First-principles data

Within r2SCAN+SOC, Mo7W2Ir3Pt3Al9 (P1) (remark: doubtful: it includes the strain energy of another functional's geometry) is found to have an E_mix (ref. Mo3IrPtAl3 and W3IrPtAl3, both P3) of 0.636 meV atom⁻¹.